Simulation summary

crystal & case & method & remark & interaction energy (0.25 Å apart) [eV] & interaction energy (0.3 Å apart) [eV] & interaction energy (0.35 Å apart) [eV] & interaction energy (0.4 Å apart) [eV] & interaction energy (0.45 Å apart) [eV] & interaction energy (0.5 Å apart) [eV] \\
\hline
an isolated pair of neutral Si and Ba atoms & lowest electronic state found, relative to the separate atoms & scalar-relativistic PBE0 & not checked against measurements & 8174.8 & 5444.1 & 3714.9 & 2597.9 & 1880.9 & 1407.4 \\